Calculations on Al2ZnSc3 in P4/mmm with PET-MAD-S 1.6 (machine-learned potential) yield a polycrystalline shear modulus in the Voigt-Reuss-Hill approximation of 47.38 GPa, a Young's modulus (Voigt–Reuss–Hill average) of 117.0 GPa, an elastic stiffness c11 of 106.1 GPa, an elastic stiffness c12 of 54.56 GPa, an elastic stiffness c13 of 60.52 GPa and an elastic stiffness c33 of 97.69 GPa.
With PET-OMat-S+D3(BJ) (machine-learned potential), we obtain for AgCs2Sb in Cmcm a polycrystalline shear modulus in the Voigt-Reuss-Hill approximation of 7.78 GPa, a Young's modulus (Voigt–Reuss–Hill average) of 19.93 GPa, a highest Γ-point phonon frequency of the simulation cell of 184.7 1/cm, a Poisson's ratio (Voigt–Reuss–Hill average) of 0.280, a vL (polycrystal) of 2.255 km s⁻¹ and a S-wave velocity of the polycrystalline material of 1.246 km s⁻¹.
With PET-MAD-S 1.6 (machine-learned potential), we obtain for Zr3Cu4Ga2 in P-62m a polycrystalline shear modulus in the Voigt-Reuss-Hill approximation of 62.20 GPa, a Young's modulus (Voigt–Reuss–Hill average) of 159.4 GPa, an elastic stiffness c11 of 193.6 GPa, an elastic stiffness c12 of 77.35 GPa, an elastic stiffness c13 of 91.60 GPa and an elastic stiffness c33 of 183.1 GPa.
With PBEsol, we obtain for ZnSr4 in Pm-3m a polycrystalline shear modulus in the Voigt-Reuss-Hill approximation of 4.75 GPa, a Young's modulus (Voigt–Reuss–Hill average) of 12.95 GPa, an elastic stiffness c11 of 22.16 GPa, an elastic stiffness c12 of 12.53 GPa, an elastic stiffness c44 of 4.70 GPa and a polarization-averaged intraband plasma energy of 2.355 eV.
Calculations on Mg2CaAsP in P-3m1 (2 + 2 superlattice) with PET-MAD-S 1.6 (machine-learned potential) yield a polycrystalline shear modulus in the Voigt-Reuss-Hill approximation of 42.44 GPa, a Young's modulus (Voigt–Reuss–Hill average) of 100.7 GPa, an elastic stiffness c11 of 115.8 GPa, an elastic stiffness c12 of 31.50 GPa, an elastic stiffness c13 of 24.44 GPa and an elastic stiffness c33 of 93.29 GPa.
Calculations on Mg6InAl in Amm2 with PET-OMAD-S (machine-learned potential) yield a polycrystalline shear modulus in the Voigt-Reuss-Hill approximation of 17.27 GPa, a Young's modulus (Voigt–Reuss–Hill average) of 45.38 GPa, a Poisson's ratio (Voigt–Reuss–Hill average) of 0.314, a vL (polycrystal) of 4.776 km s⁻¹, a S-wave velocity of the polycrystalline material of 2.489 km s⁻¹ and an elastic Debye temperature θD of 298.6 K.
Calculations on SnCuNa2Cl6 in R3 with PET-MAD-S 1.6 (machine-learned potential) yield a polycrystalline shear modulus in the Voigt-Reuss-Hill approximation of 11.42 GPa, a Young's modulus (Voigt–Reuss–Hill average) of 30.85 GPa, an elastic stiffness c11 of 49.73 GPa, an elastic stiffness c12 of 25.01 GPa, an elastic stiffness c13 of 27.16 GPa and an elastic stiffness c33 of 52.47 GPa.
Calculations on Zn6HfO8 in Fm-3m with MACE-MPA-0 (machine-learned potential) yield a polycrystalline shear modulus in the Voigt-Reuss-Hill approximation of 46.14 GPa, a Young's modulus (Voigt–Reuss–Hill average) of 125.0 GPa, an elastic stiffness c11 of 180.5 GPa, an elastic stiffness c12 of 124.7 GPa, an elastic stiffness c44 of 64.63 GPa and a Poisson's ratio (Voigt–Reuss–Hill average) of 0.355.